DFT results

rSCAN predicts that La₄GeZrO₁₀ (space group Amm2, no. 38) has a directional harmonic mean hole mass ⟨1/m_h*⟩⁻¹ of 3.339 m_e.
PBEsol gives Ti₃Ni₄Ge₄ (space group Immm, no. 71) (under biaxial strain of -0.5% in the (001) plane) an average volume per atom of 13.4 Å³/atom.
r2SCAN gives Ta2MoRu8Ni (space group P3m1) a density of states within about 0.4 eV of the Fermi energy of 1.093 states/eV per atom.
LDA gives MgInB₄ (space group P6/mmm, no. 191) (remark: doubtful: it includes the strain energy of another functional's geometry) a formation energy of 0.20 eV per atom.
LDA gives LaYTa2O8 (space group P2) (remark: doubtful: it includes the strain energy of another functional's geometry) a formation energy of -3.60 eV per atom.
SevenNet-0 (machine-learned potential) gives NbHfPt₂S₈ (space group C2/m, no. 12) (remark: doubtful: it includes the strain energy of another functional's geometry) a formation energy of -0.78 eV per atom.
r2SCAN predicts that Hf₃ZrBi₂P₂ (space group P3m1, no. 156) has a calculated electronic band gap of 0.00 eV.
LDA predicts that C₁₀H₄Cl₂N₄S₄ (space group P2₁/c, no. 14) (remark: doubtful: it includes the strain energy of another functional's geometry) has a formation energy of 0.07 eV per atom.